When an O-site vacancy in theta-aluminum oxide (charge +1, spin 1/2, on the O site with 3 Al at a mean 1.83 Å, about Cs symmetry, nucleus: O with 3 Al at 1.75 to 1.89 Å, 3.18 Å from the atom with the most spin, mean of 2 alike) is calculated with HSE06 (remark: this charge is never the stable one), the Fermi contact hyperfine coupling a_iso of ¹⁷O is -10.6 MHz, the ¹⁷O anisotropic HFCC A_aniso (A∥ = A_iso + 2A_aniso) is -2.28 MHz, the ¹⁷O C_Q is 2.72 MHz, the EFG asymmetry parameter η is 0.20, the Voronoi spin population of the atom is 0.026 electrons and the atomic s spin population ρ_s (PAW sphere) is 0.001 electrons.
When a Zn atom (bonded to 3 O; to 4 O without the defect; 2.35 Å from the defect) at an O vacancy holding one H (charge +1; as H on metal; the missing O was bonded to 2 In, 1 Ga and 1 Zn; nearest metals Ga at 1.8 Å, In at 2.2 Å, In at 2.3 Å, Zn at 2.4 Å and In at 3.6 Å) in amorphous InGaZnO4 (cooled at 270 K/ps) is calculated with LAK on r2SCAN geometries (remark: such values missed their lab check; a learned potential made the glass), the C_Q (e²qQ/h) of ⁶⁷Zn is 48.0 MHz.
We ran r2SCAN+rVV10 on the band of the torsion of CH3 bonded to C (mixed with the skeletal bend at Hf bonded to three N and O; 2 modes per cell) at the reacting site after the step O-H* + Hf(NEtMe)4 → O-Hf(NEtMe)3* + HNEtMe on amorphous SiO2 surface model (OH coverage = 4.1 nm⁻²) (in-plane cell area of 1.5 nm²) (remark: such values missed their lab check in r2SCAN+rVV10; one small patch, and a learned potential made the glass; the product may have lower forms; less sure, as it couples to atoms that were held) and found that its lowest harmonic frequency in the band is 303 cm⁻¹ and its harmonic vibrational frequency of the band's highest mode is 331 cm⁻¹.
When HfO2:Gd (6.25 cat%) in the monoclinic P21/c phase with compensating V_O on 1.56% of sites (polar-phase (111) in-plane lattice, ε_∥ = +2%, this phase in its lowest-energy epitaxial orientation, single quasirandom Hf30Gd2O63 supercell) is calculated with r2SCAN (remark: not checked against measurements; 4f levels left out), the calculated band-gap energy (counting any defect levels) is 4.32 eV.
We ran HSE06-D3//r2SCAN+rVV10 on H2O on free-standing monolayer MoS2 with 1/16 of the top-layer S atoms removed (adsorbed without dissociation, 0.72/nm²) (remark: not checked against measurements) and found that its adsorbate binding energy E_b (more negative = stronger binding) is -0.21 eV.
When the gas-phase reaction CH2CHOH → C2H2 + H2O is calculated with ωB97M(2)//PBE0-D3(BJ) (remark: the same calculation in ωB97M-V missed its lab check on main-group barriers), the enthalpy barrier at 298 K for one step is 328.3 kJ/mol.
When gaseous BMe2F (name: fluorodimethylborane) is calculated with ωB97M-V//ωB97X-D3(BJ), the cation relaxation energy (E_relaxed − E_neutral geometry) is -0.73 eV.
When the reaction MoO2Cl2 → MoO2Cl* + Cl* at a full inhibitor layer of butylphosphonic acid (bound by BuPO3H2 → PC4H10O3* + ½ H2; 5.6 per nm²), less one molecule per cell, on TiN(100) (clean surface) (1.78 nm² slab cell, gas phase at 10 Pa) is calculated with transition-state theory on rev-vdW-DF2//r2SCAN+rVV10 (remark: not checked against measurements; the adsorbed precursor is ionized, so this holds only at about one per cell; the product can fall back, so it assumes a further step that takes 1 s; with estimated vibrations), the log10 of the net turnover frequency in s⁻¹ at 250 °C, neglecting competing reactions is -16.9, the log10 of the net turnover frequency in s⁻¹ at 400 °C, neglecting competing reactions is -16.3 and the log10 of the net turnover frequency in s⁻¹ at 550 °C, neglecting competing reactions is -15.9.
When PH3 on am-HfO2 with a surface OH concentration of 6.7×10¹⁴ cm⁻² (adsorbed without dissociation, 0.84/nm²) is calculated with RPA@PBEsol//r2SCAN+rVV10 (remark: not checked against measurements; one small patch, and a learned potential made the glass), the adsorbate binding energy E_b (more negative = stronger binding) is -0.46 eV.
When NH3 adsorbed on the clean C54 TiSi2(001) surface (adsorbed without dissociation, 0.64/nm²) is calculated with r2SCAN+rVV10 (remark: the thin slab distorts; the surface is metastable, as it has a lower form), the length of the shortest adsorbate-to-surface N-Ti bond is 2.24 Å and the largest Δr(N–H) upon adsorption is 0.003 Å.
When the aqueous reaction H2O2 + GeH2(OH)(SiH3) → H2O + GeH2(OOH)(SiH3) (undissociated molecules at 1 mol/L in pure water, no explicit solvent) is calculated with ωB97M-V/C-PCM//B3LYP-D4 (remark: checked against only a few measurements), the free energy of reaction ΔG_r (T = 25 °C) is 5.8 kJ/mol.
We ran r2SCAN+rVV10//rev-vdW-DF2 on an adlayer of NH2 on the Al-terminated (110) surface of Al3Ta (in-plane cell area 1.4 nm²) (remark: not checked against measurements) and found that its ΔE_f per adsorbate at 0.7 nm^-2 vs. NH3(g) and H2(g), mean is -1.26 eV, its ΔE_f per adsorbate at 2.9 nm^-2 vs. NH3(g) and H2(g), mean is -1.15 eV, its ΔE_f per adsorbate at 4.3 nm^-2 vs. NH3(g) and H2(g), mean is -1.08 eV, its ΔE_f per adsorbate at 5.7 nm^-2 vs. NH3(g) and H2(g), mean is -0.99 eV and its ΔE_f per adsorbate at 7.2 nm^-2 vs. NH3(g) and H2(g), mean is -0.92 eV.
We ran r2SCAN+rVV10 on rescaled r2SCAN geometries on Ni3Al (trinickel aluminide) (Pm-3m) (remark: run without spin, though r2SCAN would give the crystal moments) and found that its E_f is -0.41 eV/atom. Experiment gives it a formation enthalpy of -153 kJ/mol, or -0.397 eV/atom (298 K, Knudsen effusion mass spectrometry).
When the reaction B-O + H2O → B-OH + H-O of one molecule with one B-O bond in borosilicate glass with a 4:15 molar ratio of boron to silicon (model composition Si30B8O72) (single representative site, bond length 1.36 Å, bond angle 125° at the leaving O, nearest neighbors 3 O for the attacked B and 1 B and 1 Si for the leaving O) is calculated with r2SCAN on r2SCAN+rVV10 geometries (remark: barely checked against measurements; the glass is a bond-switching model; probably about 0.2 eV too low, to judge by coupled cluster on molecules), the transition-state energy relative to the gas-phase molecule and pristine glass is 0.84 eV and the E_a (from the molecule's lowest state next to the bond) is 1.11 eV.
When gaseous Sn(NEtMe)3 (name: tris(ethylmethylamido)tin) is calculated with binary-encounter-Bethe (BEB) theory on Hartree-Fock orbitals with an ωB97M-V threshold (remark: not checked against measurements), the total electron-impact ionization cross section at 50 eV is 32.7 Å², the total electron-impact ionization cross section at 70 eV is 34.7 Å², the total electron-impact ionization cross section at 100 eV is 33.8 Å², the total electron-impact ionization cross section at 200 eV is 26.7 Å², the total electron-impact ionization cross section at 500 eV is 15.6 Å² and the total electron-impact ionization cross section at 1000 eV is 9.43 Å².
When *SiHCl2 → *SiCl2 + *H over Ir(111) is calculated with harmonic transition-state theory on optB88-vdW//rev-vdW-DF2 (remark: the same calculation in rev-vdW-DF2 missed its lab check on barriers; the saddle is mainly another motion than the bond's breaking), the log10 of the forward rate constant in s⁻¹ at 200 °C is 11.0, the log10 of the forward rate constant in s⁻¹ at 300 °C is 11.2, the log10 of the forward rate constant in s⁻¹ at 400 °C is 11.4 and the base-10 logarithm of the per-site reverse rate constant in s⁻¹ at 300 °C and unit coverages is 3.9.